DFT results

Compound, Symmetry, Case, Theory, Remark, Result
Mn2Co21B6, Fm-3m, "C substituting for B, 1 in 6", HSE06, -, density of electronic states g(E) within roughly 0.4 eV on either side of the Fermi level 0.248 states/eV per atom; degree of spin polarisation around E_F -22.81 %; net magnetic moment of the simulation cell (spin only) 42.72 μ_B; highest spin magnetic moment among all atomic sites 3.950 μ_B
Cu2C3S3, P-1, -, HSE06, "doubtful: the average over energy may be far from the value at the Fermi level itself, and can even change the other way", density of electronic states g(E) within roughly 0.4 eV on either side of the Fermi level 0.111 states/eV per atom
HfTe3Se, Ama2, -, HSE06, -, density of electronic states g(E) within roughly 0.4 eV on either side of the Fermi level 0.114 states/eV per atom; energy relative to the composition-weighted average of HfTe4 and HfSe4 in their P4/mcc forms 4.165 meV per atom
TiRhPdCu, Pmmm, -, optPBE-vdW, -, density of electronic states g(E) within roughly 0.4 eV on either side of the Fermi level 0.442 states/eV per atom
Ag2ClF2, Fddd, -, SOGGA, -, density of electronic states g(E) within roughly 0.4 eV on either side of the Fermi level 0.526 states/eV per atom
IrPt2, P-3m1, -, SCAN+rVV10, -, density of electronic states g(E) within roughly 0.4 eV on either side of the Fermi level 1.291 states/eV per atom
ZrSnS2Te2, P3m1, "W replacing Sn (next to 6 Te), 1 out of 8", LDA, -, density of electronic states g(E) within roughly 0.4 eV on either side of the Fermi level 0.394 states/eV per atom
Hf3Zr3IrSb2, P31m, "neutral Zr antisite on the Hf site, cell size N_atoms = 27", r2SCAN, -, density of electronic states g(E) within roughly 0.4 eV on either side of the Fermi level 0.681 states/eV per atom
La3Sc2Ge3, P6_3/mcm, "neutral Ge antisite on the Sc site, cell size N_atoms = 32", r²SCAN+SOC, -, density of electronic states g(E) within roughly 0.4 eV on either side of the Fermi level 0.783 states/eV per atom
Ti2WTa2C5, R3m, "neutral Ti-on-W antisite, 40-atom cell", v2-sregTM, -, density of electronic states g(E) within roughly 0.4 eV on either side of the Fermi level 0.271 states/eV per atom
Y8C3Se4O, R-3m, "neutral native Se interstitial, cell size N_atoms = 32", PBEsol, -, density of electronic states g(E) within roughly 0.4 eV on either side of the Fermi level 0.177 states/eV per atom
Hf4Nb2C3N3, P2/m, "neutral Hf monovacancy (site 1 of 2), cell size N_atoms = 24", r²SCAN+D3(BJ), -, density of electronic states g(E) within roughly 0.4 eV on either side of the Fermi level 0.261 states/eV per atom